Computed values

Q: What does transition-state theory with Eckart tunneling on ωB97M-V//ωB97X-D3(BJ) give for the gas-phase oxygen atom transfer (OAT) reaction of CuCl with N2O forming CuOCl and N2 (remark: this method missed its lab check on rates; spin-contaminated; needs a change of spin, so may be far slower)?
A: The log10 of the reaction probability per collision (100 °C, singlet path, high-pressure limit) is -16.0, the log10 of the reaction probability per collision (200 °C, singlet path, high-pressure limit) is -13.2, the log10 of the reaction probability per collision (300 °C, singlet path, high-pressure limit) is -11.4 and the log10 of the reaction probability per collision (400 °C, singlet path, high-pressure limit) is -10.0.

Q: What does transition-state theory on rev-vdW-DF2//r2SCAN+rVV10 give for the reaction [C4H9O3P]H* + MoO2Cl2 → [C4H9O3P]MoO2Cl* + HCl at a full inhibitor layer of butylphosphonic acid (bound by BuPO3H2 + OH* → PC4H10O3* + H2O; 5.4 per nm²), less one molecule per cell, on a-Al2O3 with a surface OH coverage of 7.2 per nm² (1.11 nm² cell, gas at 10 Pa) (remark: not checked against measurements; no saddle was found; one patch of a glass that a learned potential made; the products lie above the transition state; the reference layer relaxed to a lower form; the slab has a lower form; with estimated vibrations)?
A: The log10 of the reaction probability per collision (400 °C) is -4.1.

Task: estimate the transition-state theory with Eckart tunneling on ωB97M-V//ωB97X-D3(BJ) result for the addition channel of the gas-phase MoO2Br2 + Si2H6 reaction leading to MoO(SiH3O)(SiH3)Br2 (remark: not checked against measurements; may be far slower at low pressure).
Answer: log10 of the reaction probability per collision (100 °C, high-pressure limit) -24.9, log10 of the reaction probability per collision (200 °C, high-pressure limit) -20.9, log10 of the reaction probability per collision (300 °C, high-pressure limit) -18.3 and log10 of the reaction probability per collision (400 °C, high-pressure limit) -16.4

Q: What does transition-state theory on optB88-vdW//r2SCAN+rVV10 give for the reaction [C4H9S]* + TiCl4 → Cl* + [C4H9S]TiCl3 at a full inhibitor layer of butanethiol (bound by BuSH → C4H9S* + ½ H2; 5.6 per nm²), less one molecule per cell, on bare TiN(100) (1.78 nm² cell, gas at 10 Pa) (remark: not checked against measurements; from a constrained structure, not a true saddle; the reference layer relaxed to a lower form; with estimated vibrations)?
A: The log10 of the reaction probability per collision (250 °C) is -11.6.

Task: estimate the transition-state theory with Eckart tunneling on ωB97M-V//ωB97X-D3(BJ) result for the gas-phase silylation SiH3N(CH3)2 + SiH4 → CH3N(CH3)SiH2SiH3 + H2 (remark: not checked against measurements).
Answer: log10 of the reaction probability per collision (100 °C, high-pressure limit) -37.0, log10 of the reaction probability per collision (200 °C, high-pressure limit) -30.2, log10 of the reaction probability per collision (300 °C, high-pressure limit) -25.7 and log10 of the reaction probability per collision (400 °C, high-pressure limit) -22.6

Q: What does transition-state theory with Eckart tunneling on ωB97M-V//ωB97X-D3(BJ) give for the formation of Ta(N(CH3)2)Cl4 and Al(N(CH3)2)2Cl from TaCl5 and Al(N(CH3)2)3 via gas-phase ligand exchange (remark: not checked against measurements; in ωB97M-V at 300 °C it's limited by collisions, so only an upper bound; a lower saddle may exist; overstated, as the saddle lies below the reactants; the pair may be trapped as a complex)?
A: The log10 of the reaction probability per collision (100 °C, high-pressure limit) is 0.0, the log10 of the reaction probability per collision (200 °C, high-pressure limit) is 0.0, the log10 of the reaction probability per collision (300 °C, high-pressure limit) is -0.2 and the log10 of the reaction probability per collision (400 °C, high-pressure limit) is -0.8.

Task: estimate the transition-state theory with Eckart tunneling on ωB97M-V//ωB97X-D3(BJ) result for the ligand redistribution SiCl(CH3)3(g) + AlH3(g) → SiH(CH3)3(g) + AlH2Cl(g) (remark: not checked against measurements).
Answer: log10 of the reaction probability per collision (100 °C, high-pressure limit) -6.3, log10 of the reaction probability per collision (200 °C, high-pressure limit) -6.0, log10 of the reaction probability per collision (300 °C, high-pressure limit) -5.7 and log10 of the reaction probability per collision (400 °C, high-pressure limit) -5.5

Q: What does transition-state theory on rev-vdW-DF2//r2SCAN+rVV10 give for the reaction MoO2Cl2 → MoOCl2* + O* at a full inhibitor layer of butylamine (bound by BuNH2 → C4H10N* + ½ H2; 5.9 per nm²), less one molecule per cell, on clean Mo(110) (1.54 nm² cell, gas at 10 Pa) (remark: not checked against measurements; from a constrained structure, not a true saddle; the top may be a constrained point on the way into the layer; with estimated vibrations)?
A: The log10 of the reaction probability per collision (400 °C) is -1.9.

Task: estimate the transition-state theory with Eckart tunneling on ωB97M-V//ωB97X-D3(BJ) result for the gas-phase abstraction Cu(iPr-amd) + Cl → Cu(CH3CH(CH3)NC(CH3)NC(CH3)CH3) + HCl (iPr-amd: N,N'-diisopropylacetamidinate) (remark: not checked against measurements; in ωB97M-V at 300 °C it's limited by collisions, so only an upper bound; overstated, as the saddle lies below the reactants; the pair may be trapped as a complex).
Answer: log10 of the reaction probability per collision (100 °C, high-pressure limit) 0.0, log10 of the reaction probability per collision (200 °C, high-pressure limit) 0.0, log10 of the reaction probability per collision (300 °C, high-pressure limit) 0.0 and log10 of the reaction probability per collision (400 °C, high-pressure limit) 0.0

Task: estimate the transition-state theory with Eckart tunneling on ωB97M-V//ωB97X-D3(BJ) result for the vapor-phase conversion of IrH(CO)4 and CH3 into Ir(CO)4 and CH4 by an abstraction mechanism (remark: not checked against measurements; strong spin-orbit coupling is left out).
Answer: log10 of the reaction probability per collision (100 °C, high-pressure limit) -4.5, log10 of the reaction probability per collision (200 °C, high-pressure limit) -4.3, log10 of the reaction probability per collision (300 °C, high-pressure limit) -4.2 and log10 of the reaction probability per collision (400 °C, high-pressure limit) -4.1

Q: What does transition-state theory on optB88-vdW//r2SCAN+rVV10 give for the reaction PCl3 → PCl2* + Cl* on pristine Si0.5Ge0.5(100) with tilted dimers in a p(2×2) arrangement (1.22 nm² cell, gas at 10 Pa) (remark: r2SCAN+rVV10 missed its lab check on sticking probabilities; an upper limit; no saddle was found; one random arrangement of the alloy)?
A: The log10 of the reaction probability per collision (250 °C) is 0.0.

Task: estimate the transition-state theory with Eckart tunneling on ωB97M-V//ωB97X-D3(BJ) result for the gas-phase oxidative addition of H2 to RuCl4 to form RuH2Cl4 (remark: this method missed its lab check on rates; a ground state's spin is unsure; spin-contaminated; part of the path wasn't followed, so the barrier may be higher; a far lower saddle may exist; may be far slower at low pressure).
Answer: log10 of the reaction probability per collision (100 °C, high-pressure limit) -19.5, log10 of the reaction probability per collision (200 °C, high-pressure limit) -15.9, log10 of the reaction probability per collision (300 °C, high-pressure limit) -13.6 and log10 of the reaction probability per collision (400 °C, high-pressure limit) -11.9

Task: estimate the transition-state theory with Eckart tunneling on ωB97M-V//ωB97X-D3(BJ) result for the gas-phase addition MoO2Cl2 + N2H4 → MoO(NH2NH)(OH)Cl2 (remark: not checked against measurements; may be far slower at low pressure).
Answer: log10 of the reaction probability per collision (100 °C, high-pressure limit) -14.4, log10 of the reaction probability per collision (200 °C, high-pressure limit) -12.7, log10 of the reaction probability per collision (300 °C, high-pressure limit) -11.6 and log10 of the reaction probability per collision (400 °C, high-pressure limit) -10.7

Task: estimate the transition-state theory with Eckart tunneling on ωB97M-V//ωB97X-D3(BJ) result for the gas-phase reaction Mo(cyclo[CH2CHCHCHCHCHCH])(CO)2 + HOSiH2OSiH2OH → MoH(cyclo[CH2CHCHCHCHCHCH])(OSiH2OSiH2OH)(CO)2 (second reactant: a molecular model of a pair of neighbouring silanols; surface modeled: silica) (remark: not checked against measurements; a proton relay through the neighboring OH wasn't searched, and can be far lower; overstated, as the saddle lies below the reactants).
Answer: log10 of the reaction probability per collision (100 °C, high-pressure limit) -6.3, log10 of the reaction probability per collision (200 °C, high-pressure limit) -6.5, log10 of the reaction probability per collision (300 °C, high-pressure limit) -6.7 and log10 of the reaction probability per collision (400 °C, high-pressure limit) -6.8

Q: What does transition-state theory with Eckart tunneling on ωB97M-V//ωB97X-D3(BJ) give for the gas-phase ligand exchange Ni(CH2CHCH2)Cp + Zn(C2H5)2 → Ni(C2H5)Cp + Zn(CH2CHCH2)(C2H5) (remark: not checked against measurements)?
A: The log10 of the reaction probability per collision (100 °C, high-pressure limit) is -12.3, the log10 of the reaction probability per collision (200 °C, high-pressure limit) is -9.6, the log10 of the reaction probability per collision (300 °C, high-pressure limit) is -8.4 and the log10 of the reaction probability per collision (400 °C, high-pressure limit) is -8.0.

Q: What does transition-state theory with Eckart tunneling on ωB97M-V//ωB97X-D3(BJ) give for the gas-phase reaction Si(OCH3)3(CH2CH2CH3) + Si(OH)2(OSiH3)2 → Si(OCH3)2(CH2CH2CH3)(OSi(OH)(OSiH3)2) + CH3OH (second reactant: a molecular model of a geminal silanol; surface modeled: silica) (remark: not checked against measurements)?
A: The log10 of the reaction probability per collision (100 °C, high-pressure limit) is -17.2, the log10 of the reaction probability per collision (200 °C, high-pressure limit) is -15.5, the log10 of the reaction probability per collision (300 °C, high-pressure limit) is -14.3 and the log10 of the reaction probability per collision (400 °C, high-pressure limit) is -13.4.